DFT results

At the a model fitted to full electron-phonon transport (PBEsol, on bands fitted to HSE06's, with spin-orbit coupling) level, BeGeN<sub>2</sub> (P-4m2) (carriers: electrons) shows a best power factor with electrons, as a mean over directions, by a model fitted to full matrix elements of 20 μW/(cm K²).
According to r2SCAN+D4, NbTe2 (P63/mmc) (remark: the magnetic order is undecided) has a net magnetic moment of 0.00 μB/atom.
According to HSE06 with spin-orbit coupling, PbHfO3 (R3c) has a share of Rashba's pattern in the valence edge's spins in HSE06 of 79 %.
According to r2SCAN, Reuss's bound at 300 K, MgNi (Pm-3m) has a Reuss bulk modulus at 300 K by r2SCAN of 89.8 GPa.
At the phonons alone in PBEsol, at 300 K level, Y<sub>3</sub>C<sub>2</sub> (P-3m1) shows a mean free path of electrons at 300 K of 7.1 nm.
According to PBEsol, the Re<sub>3</sub>Ni (221) surface (Pm-3m) (NM calculation) has a surface energy of 3.24 J/m2.
At the PBEsol level, gamma-molybdenum monocarbide (P-6m2) shows a phonon-limited resistivity at 300 K of 7.6 μΩ cm. In the lab, MoC (hexagonal) shows a resistivity of 50 μΩ cm.
At the r2SCAN level, KF (potassium fluoride) (P6<sub>3</sub>/mmc) shows a net magnetic moment of 0.00 μB/atom.